Computed values

* the gas-phase reaction MoCpEt(CO)3 + NH3 → MoCp(NH2)(CO)3 + C2H6: transition-state theory on ωB97M-V//PBE0-D3(BJ) (remark: not checked against measurements; the barrier from the reactants' complex may be much higher) log10 of the pseudo-first-order rate constant in s⁻¹ at 100 Pa of co-reactant and 200 °C -22.6, log10 of the pseudo-first-order rate constant in s⁻¹ at 100 Pa of co-reactant and 300 °C -18.1, log10 of the pseudo-first-order rate constant in s⁻¹ at 100 Pa of co-reactant and 400 °C -15.0
* reaction Ti(N(CH3)2)2Cl* + Al(CH3)3Cl* → Ti(N(CH3)2)2(CH3)Cl* + Al(CH3)2Cl* on Al-terminated Al3Ti(110): rev-vdW-DF2 (remark: this method puts whole depositions too far uphill; an adsorbate has partly split) reaction energy E_rxn, non-interacting separate adsorbates -0.22 eV
* zincblende AlP in F4̄3m, H_P defect, q = +2, H relaxed off-site, no electron–phonon scattering, defect density 1e20 cm⁻³: r2SCAN + T-matrix and Boltzmann transport (remark: this method missed its lab check on dopants that give free carriers; the defect's scattering is probably a little low) lattice contribution to thermal conductivity at room temperature including boundary scattering with Lb = 20 nm 9.59 W/m·K, lattice contribution to thermal conductivity at room temperature including boundary scattering with Lb = 100 nm 17.1 W/m·K, lattice contribution to thermal conductivity at room temperature including boundary scattering with Lb = 1000 nm 27.1 W/m·K
* surface reaction Al(CH₃)₃* + RuCl₄* ⟶ Al(CH₃)₃Cl* + RuCl₃* on the Al-terminated RuAl(100) slab: rev-vdW-DF2 (remark: this method puts whole depositions too far uphill; an adsorbate has partly split; a bond is so stretched that an adsorbate may be little more than its pieces) reaction energy E_rxn, non-interacting separate adsorbates -0.15 eV